First-principles data

orthorhombic TaWSi (Ima2), (010) facet, 12.0 Å thin film | r2SCAN | density of states within about 0.2 eV of the Fermi energy: 0.638 states/eV per atom
orthorhombic V₃W₃Cr₂ (Immm), (010) facet, 6.4 Å thin film | HSE06 | density of states within about 0.2 eV of the Fermi energy: 0.769 states/eV per atom
LiNbO3-type LiReO₃ | PBEsol | density of states within about 0.2 eV of the Fermi energy: 0.470 states/eV per atom
Ba3Pd2Ga2 (Immm), (010) surface, 9.8 Å film | r2SCAN | density of states within about 0.2 eV of the Fermi energy: 0.754 states/eV per atom
tetragonal Zr₂TiZn₃ (P4/mmm), (101) facet, 9.2 Å thin film | HSE06 | density of states within about 0.2 eV of the Fermi energy: 0.656 states/eV per atom
hexagonal close-packed barium | optB88-vdW | density of states within about 0.2 eV of the Fermi energy: 1.379 states/eV per atom | ⟨v_F⟩: 2.779 10⁵ m/s
ZrNbCAs (P-3m1), (11-20) surface, 5.0 Å film | optB88-vdW | density of states within about 0.2 eV of the Fermi energy: 0.579 states/eV per atom
L12 AgCu₃, (111) facet, 4.3 Å thin film | WC | density of states within about 0.2 eV of the Fermi energy: 0.303 states/eV per atom
tetragonal Co₂Pt₂NiAl (P4mm), (110) facet, 7.6 Å thin film | HSE06 | density of states within about 0.2 eV of the Fermi energy: 0.314 states/eV per atom | maximum spin magnetic moment on a single atom: 2.497 μ_B
tetragonal MgNb₂Ir₂ (P4/mbm), (100) facet, 15.3 Å thin film | HSEsol | density of states within about 0.2 eV of the Fermi energy: 0.605 states/eV per atom
CaPd₂Sn, slab model of the (100) surface, roughly 8 angstroms thick, using the ordered phase's crystallographic axes | r2SCAN | density of states within about 0.2 eV of the Fermi energy: 0.529 states/eV per atom
monoclinic Al₂Cu (P2₁/m), (010) facet, 7.0 Å thin film | HSE06 (remark: doubtful) | density of states within about 0.2 eV of the Fermi energy: 0.228 states/eV per atom
orthorhombic FeZn₂ (Cmcm), (001) facet, 4.2 Å thin film | HISS (remark: doubtful) | density of states within about 0.2 eV of the Fermi energy: 0.272 states/eV per atom
cubic LaRhSi (P2₁3), (001) facet, 6.3 Å thin film | PBEsol | density of states within about 0.2 eV of the Fermi energy: 0.622 states/eV per atom
orthorhombic TiNbRu₃Al (Amm2), (010) facet, 6.4 Å thin film | PBEsol | density of states within about 0.2 eV of the Fermi energy: 0.683 states/eV per atom
monoclinic Au₃InAl (P2₁/m) | v2-sregTM | density of states within about 0.2 eV of the Fermi energy: 0.278 states/eV per atom
tetragonal Zr₅Ga₃ (I4/mcm), (101) facet, 7.2 Å thin film | r2SCAN | density of states within about 0.2 eV of the Fermi energy: 1.220 states/eV per atom
PdPtGe (P4/nmm), (100) surface, 3.8 Å film | r2SCAN (remark: doubtful) | density of states within about 0.2 eV of the Fermi energy: 0.394 states/eV per atom
monoclinic In₃Ga₂Sn₂ (C2/m), (110) facet, 9.1 Å thin film | r2SCAN | density of states within about 0.2 eV of the Fermi energy: 0.370 states/eV per atom
cubic MnRuCoSi (F-43m), (110) facet, 6.1 Å thin film | r2SCAN | density of states within about 0.2 eV of the Fermi energy: 0.623 states/eV per atom | spin polarization around the Fermi energy: 21.17 % | maximum spin magnetic moment on a single atom: 3.682 μ_B
Zr4NiZn3 (P4/mmm), (110) surface, 11.5 Å film | HISS | density of states within about 0.2 eV of the Fermi energy: 0.663 states/eV per atom
orthorhombic Ca₂LaRh (Cmcm) | r2SCAN+SOC | density of states within about 0.2 eV of the Fermi energy: 0.626 states/eV per atom
B1 chromium nitride, (001) facet, 6.1 Å thin film | r2SCAN (remark: not the ground state) | density of states within about 0.2 eV of the Fermi energy: 0.726 states/eV per atom | spin polarization around the Fermi energy: 97.21 % | maximum spin magnetic moment on a single atom: 3.088 μ_B
orthorhombic WRh₃ (Pmmn), (001) facet, 14.2 Å thin film | PBEsol | density of states within about 0.2 eV of the Fermi energy: 1.006 states/eV per atom